First-principles data

r2SCAN predicts that Gd3CoNi [C2/m, #12] has a size of the Ni NMR quadrupolar coupling C_Q of 12.7 MHz and a highest nuclear quadrupole resonance frequency of nickel of 6.47 MHz.
r2SCAN+rVV10 gives Rb2SrU2S7 [I4/mmm, #139] a size of the Sr NMR quadrupolar coupling C_Q of 1.89 MHz and a highest nuclear quadrupole resonance frequency of strontium of 0.314 MHz.
r2SCAN predicts that ZrTi2As [Cmcm, #63] has a size of the Ti NMR quadrupolar coupling C_Q of 11.7 MHz, a highest nuclear quadrupole resonance frequency of titanium of 2.32 MHz, an electric field gradient V_zz at As of -1.73 ×10²¹ V/m², an EFG asymmetry (As) of 0.55, a size of the As NMR quadrupolar coupling C_Q of 13.0 MHz and a highest nuclear quadrupole resonance frequency of arsenic of 6.83 MHz.
r2SCAN gives VMnRuAl [P4mm, #99] a size of the Mn NMR quadrupolar coupling C_Q of 4.20 MHz, a highest nuclear quadrupole resonance frequency of manganese of 1.26 MHz, an electric field gradient V_zz at Ru of -3.93 ×10²¹ V/m², an EFG asymmetry (Ru) of 0.00, a size of the Ru NMR quadrupolar coupling C_Q of 43.7 MHz and a highest nuclear quadrupole resonance frequency of ruthenium of 13.1 MHz.
r2SCAN predicts that La5In2Sb [I4/mcm] has a size of the Sb NMR quadrupolar coupling C_Q of 134 MHz and a highest nuclear quadrupole resonance frequency of antimony of 40.3 MHz.
r2SCAN+U+rVV10 predicts that KHgCoCl5 [C2/c, #15] has a size of the Co NMR quadrupolar coupling C_Q of 18.3 MHz and a highest nuclear quadrupole resonance frequency of cobalt of 3.63 MHz.
r2SCAN+U predicts that CsGaVF6 [P312, #149] has a size of the Ga NMR quadrupolar coupling C_Q of 4.13 MHz, a highest nuclear quadrupole resonance frequency of gallium of 2.07 MHz, an electric field gradient V_zz at V of 1.42 ×10²¹ V/m², an EFG asymmetry (V) of 0.00, a size of the V NMR quadrupolar coupling C_Q of 1.79 MHz and a highest nuclear quadrupole resonance frequency of vanadium of 0.383 MHz.
r2SCAN+rVV10 predicts that Cs3AlSb2 [Ibam, #72] has a size of the Sb NMR quadrupolar coupling C_Q of 242 MHz and a highest nuclear quadrupole resonance frequency of antimony of 71.2 MHz.